Computed values

gaseous IrO⁻, triplet, anion of: iridium monoxide; ωB97X-D3(BJ); charge on the Ir atom from Hirshfeld population analysis (HPA) -0.59 e; charge on the O atom from Hirshfeld population analysis (HPA) -0.41 e; spin population (Hirshfeld) of the iridium atom 1.51; spin population (Hirshfeld) of the oxygen atom 0.49
gaseous IrF(CO)3⁻, doublet, anion of: tricarbonylfluoroiridium; ωB97X-D3(BJ); charge on the Ir atom from Hirshfeld population analysis (HPA) -0.08 e; charge on the F atom from Hirshfeld population analysis (HPA) -0.39 e; lowest carbonyl ligand Hirshfeld charge q(CO) -0.19 e; most positive Hirshfeld charge on a single CO ligand -0.17 e; spin population (Hirshfeld) of the iridium atom 0.16; spin population (Hirshfeld) of the fluorine atom 0.03
gaseous IrF5⁺, quartet, cation of: iridium pentafluoride; ωB97X-D3(BJ); charge on the Ir atom from Hirshfeld population analysis (HPA) 1.11 e; minimum Hirshfeld atomic charge q(F) -0.04 e; maximum Hirshfeld partial charge among the F atoms 0.04 e; spin population (Hirshfeld) of the iridium atom 1.72; min. Hirshfeld spin on one F atom 0.16; highest fluorine atomic spin population (Hirshfeld) 0.28
gaseous Ir(cod)⁻, triplet, anion of: (1,5-cyclooctadiene)iridium; ωB97X-D3(BJ); charge on the Ir atom from Hirshfeld population analysis (HPA) -0.35 e; Hirshfeld charge on the 1,5-cyclooctadiene ligand -0.65 e; spin population (Hirshfeld) of the iridium atom 1.63; Hirshfeld spin population on the 1,5-cyclooctadiene ligand 0.37